Simulation summary

Formula  Case  Functional  Remark  Shortest nonbonded distance from adsorbate Zn to surface F [Å]
ZnEt2 adsorbed on fluorinated α-Al2O3(1-102), with 8.2 terminal F and 8.2 bridging F per nm²  not dissociated, surface concentration 0.82E14 cm-2  r²SCAN+rVV10  the surface is metastable, as it has a lower form; at best metastable, as a reacted form is lower in r2SCAN+rVV10  2.71